DFT results

Ti6InGaSe (F-43m, No. 216) by TM => energy of mixing from Ti6Ga2Se and Ti6In2Se in the Fm-3m structure 5.600 meV/atom